Experimentally, InS (Pnnm) has a density of 5.18 g/cm³.
Q: What does PBE give for indium monosulfide in Pccn, No. 56?
A: The density is 4.32 g/cm³ and the cohesive energy is 3.21 eV/atom.

Experimentally, VBr3 (R-3) has a density of 4.41 g/cm³ (X-ray density).
Q: What does r2SCAN+U+rVV10 give for vanadium(III) bromide in Fddd, No. 70?
A: The density is 4.38 g/cm³ and the energy above competing phases is -57 meV/atom.

Q: What does PBE give for LiHfIrSn in F-43m, No. 216?
A: The density is 12.21 g/cm³ and the cohesive energy is 5.36 eV/atom.

Experimentally, LiOH (P4/nmm) has a density of 1.46 g/cm³ and a cohesive energy of 1111.1 kJ/mol (298.15 K, atomisation enthalpy at 298 K).
Q: What does r2SCAN+rVV10 give for lithium hydroxide in P4mm, No. 99?
A: The density is 1.64 g/cm³, the energy above competing phases is 134 meV/atom and the cohesive energy is 3.80 eV/atom.

Task: estimate the r2SCAN+rVV10 result for yttrium sesquitelluride in P-3m1, No. 164.
Answer: density 5.30 g/cm³, energy above competing phases 80 meV/atom and cohesive energy 4.84 eV/atom

Task: estimate the PBE result for URu3B2 in P6/mmm, No. 191.
Answer: density 12.01 g/cm³, energy above competing phases -50 meV/atom, cohesive energy 6.96 eV/atom and states at Fermi level 0.59 per eV per atom

Q: What does r2SCAN give for Lu6Co6Ni16Al in R-3m, No. 166?
A: The density is 10.02 g/cm³, the energy above competing phases is 45 meV/atom, the cohesive energy is 4.88 eV/atom and the states at Fermi level is 0.76 per eV per atom.

Q: What does r2SCAN give for GdAuPb in F-43m, No. 216?
A: The density is 11.65 g/cm³, the energy above competing phases is -103 meV/atom, the cohesive energy is 4.21 eV/atom and the states at Fermi level is 0.02 per eV per atom.